Simulation summary

## RuCoPt₂Al₆ (space group P3m1, #156)
DFT (PBEsol) results
remark: without LO-TO splitting
highest-frequency Γ mode without LO–TO splitting: 396 1/cm